Computed values

| formula | space group | system | method | remark | net spin moment of the cell [μB] | largest spin moment on one atom [μB] |
|---|---|---|---|---|---|---|
| rhombohedral Al7As4Sb3 | R3m | Si dopant on an Al site (site 6 of 7), sublattice concentration 1/21 | DFT-PBEsol | doubtful | 0.375 | 0.048 |
| Sn2SSe3 | P3m1 | N substituting for S, 1 in 4 | DFT (LDA) | doubtful | 0.060 | 0.028 |
| CaMgC4 | Cm | neutral C vacancy (site 4 of 4), 24-atom cell | DFT-r2SCAN | - | 2 | 0.763 |
| Sb4PTe5 | - | isolated sheet, middle dopant pair | DFT-HSE06 | doubtful | 0.500 | 0.071 |
| Ge3Si3N8 | P-6 | Al substituting for Si, 1 in 6 | DFT-PBEsol | doubtful: the moment doesn't fit the electron count, so bands are partly filled on this k-mesh | 0.778 | 0.119 |
| monoclinic ordered In0.5Al0.5Sb | Cm | Hf dopant on an In site (site 1 of 2), doped with 25% hafnium | DFT-HSE06 | doubtful | 0.499 | 0.234 |
| cubic iridium monosilicide | P213 | Mn dopant on an Ir site, sublattice concentration 1/16 | DFT-PBEsol | doubtful: the moment doesn't fit the electron count, so bands are partly filled on this k-mesh | 1.546 | 1.188 |
| orthorhombic ordered TiSi0.5Ge0.5O4 | Immm | neutral Ti-site vacancy, simulation box of 36 atoms | DFT-r2SCAN | doubtful: the moment doesn't fit the electron count, so bands are partly filled on this k-mesh | 3.639 | 0.621 |
| hexagonal ordered W0.5Mo0.5Se2 | P-6m2 | neutral Se antisite on the W site, simulation box of 24 atoms | PBE+D3(BJ) | doubtful | 0.118 | 0.050 |
| tetragonal ordered Sr0.5Ca0.5F2 | P4/mmm | Lu dopant on a Ca site, sublattice concentration 1/4 | DFT-PBE | doubtful | 0.111 | 0.003 |
| trigonal ordered Ga0.75Al0.25As | P3m1 | neutral Ga-site vacancy (site 2 of 3), simulation box of 32 atoms | PBE+D4 | doubtful: the moment doesn't fit the electron count, so bands are partly filled on this k-mesh | 0.856 | 0.164 |
| monoclinic ordered Ga0.5Al0.5N | Cm | neutral Ga-site vacancy (site 1 of 3), simulation box of 36 atoms | DFT-PBEsol | - | 3 | 0.436 |
| cubic Na3CaYSe4 | P-43m | Ti dopant on an Y site, sublattice concentration 1/4 | DFT-PBEsol | - | 1 | 0.952 |
| wurtzite indium(III) arsenide | P63mc | neutral As antisite on the In site, simulation box of 36 atoms | DFT-HSE06 | - | 0.000 | 0.000 |
| rhombohedral ordered In0.5Ga0.5AlO3 | R3 | Cd dopant on an Al site (site 1 of 2), sublattice concentration 1/8 | DFT-PBE | - | 1 | 0.123 |
| cubic tungsten dinitride | Fd-3m | Ge dopant on a N site, sublattice concentration 1/16 | DFT-PBE | doubtful | 0.245 | 0.066 |
| monoclinic GaAl2BAs4 | Pm | neutral As-site vacancy (site 2 of 4), simulation box of 32 atoms | DFT-PBE | doubtful: the moment doesn't fit the electron count, so bands are partly filled on this k-mesh | 0.543 | 0.127 |
| orthorhombic LiGe2N3 | Cmc21 | Sb dopant on a Ge site, sublattice concentration 1/12 | DFT (LDA) | - | 0.925 | 0.191 |
| HfTiO4 | C2 | F substituting for O (next to 1 Hf and 2 Ti), 25% F | DFT-PBEsol | - | 1 | 0.693 |
| trigonal TiSiC2 | P3m1 | In dopant on a Ti site (site 2 of 3), sublattice concentration 1/9 | DFT-PBEsol | doubtful | 0.362 | 0.020 |
| rhombohedral ordered In0.5GaAl0.5O3 | R3 | Cd dopant on an In site, sublattice concentration 1/4 | DFT-PBEsol | - | 1 | 0.099 |
| trigonal ordered Hf0.75Zr0.25S2 | P-3m1 | neutral S-site vacancy (site 2 of 4), simulation box of 36 atoms | PBE+D3(BJ) | doubtful | 0.104 | 0.018 |
| monoclinic ordered AlP0.5As0.5 | Pm | S dopant on a P site (site 1 of 3), doped with 16.7% sulfur | revPBE | doubtful | 0.315 | 0.013 |
| cubic boron nitride | - | C dopant on a N site, sublattice concentration 1/27 | PBE+D3 | doubtful | 0.449 | 0.048 |